Calculated properties

crystal; space group; system; method; remark; highest zone-center phonon frequency [cm-1]
rhombohedral Sb₂STe₂; R3m, rhombohedral; -; r2SCAN+rVV10; without LO-TO splitting; 218
rhombohedral AgAlTe₂; R-3m, rhombohedral; constrained to the AuAlTe₂ lattice; GGA-PBE; without LO-TO splitting; 264
tetragonal ScInN₂; P4/mmm, tetragonal; +1% axial strain in the [001] direction; PET-MAD-S 1.6 (machine-learned potential); without LO-TO splitting; 500
orthorhombic SrHfO₃; Pnma, orthorhombic; -; GGA-PBEsol; without LO-TO splitting; 811
trigonal CdPbSSe; P3m1, trigonal; -; MACE-MPA-0 (machine-learned potential); without LO-TO splitting; 266
Ga4P3As; P-4m2; -; SevenNet-l3i5 (machine-learned potential); without LO-TO splitting; 333
Li2MgHg; Fm-3m; -; GGA-PBE; without LO-TO splitting; 326
P; -; 2D slab, uniaxially strained by +1.6% along a shortest lattice vector, transverse dimensions unchanged; PET-OMat-S (machine-learned potential); without LO-TO splitting; 450